RbCoAsO4 [R-3, rhombohedral]
functional: r2SCAN+U shifted to the HSE06 gap
refractive index at 589 nm (E ⊥ c): 1.75
refractive index for 589 nm light polarised parallel to the c-axis: 1.73

TiMnRuAl [F-43m, cubic]
functional: r2SCAN meta-GGA
remark: metallic, and in good metals electrons carry most of the heat
ratio of bulk modulus to shear modulus: 2.18
longitudinal elastic wave velocity (vl): 5.63 km s⁻¹
shear wave velocity: 3.00 km s⁻¹
average speed of sound: 3.35 km s⁻¹
Debye characteristic temperature: 414 K
minimum phonon thermal conductivity: 1.1 W m-1 K-1

MgPd15Cu4 [P4/mmm]
functional: r2SCAN meta-GGA
heat of formation: -0.14 eV per atom

Ra4AcMn3O12 [R-3m, rhombohedral]
functional: r2SCAN+U
3d orbital population per Mn atom (occupied states): 4.8
manganese 3d band centre (filled states only, Fermi level at zero): -3.46 eV
6d orbital population per Ac atom (occupied states): 1.3
actinium 6d band centre (filled states only, Fermi level at zero): -2.62 eV
5f orbital population per Ac atom (occupied states): 0.6
actinium 5f band centre (filled states only, Fermi level at zero): -2.04 eV